crystal, method, valence band offset ΔE_v (positive if lower in Na₂Se) [eV], conduction band offset ΔE_c (positive if lower in Na₂Se) [eV]
rhombohedral FeBO₃(0001)/cubic Na₂Se(111) heterointerface, r2SCAN+rVV10 with HSE06 band edges, -2.29, -1.51